DFT results

LiBeP (P6<sub>3</sub>/mmc) | HSE06 | theoretical bandgap 2.19 eV
vanadium(II) bromide (P-3m1) | GW (G₀W₀@r2SCAN) | theoretical bandgap 3.70 eV